{"formula": "Fe4Co2PtNi3", "sg": "Amm2", "case": "P = 9 GPa", "xc": "DFT-r2SCAN", "net spin moment [μB per atom]": 1.73}
{"formula": "Be5Fe", "sg": "F-43m", "case": "under uniaxial strain of +1.5% in the [001] direction", "xc": "DFT-r2SCAN", "net spin moment [μB per atom]": 0.31}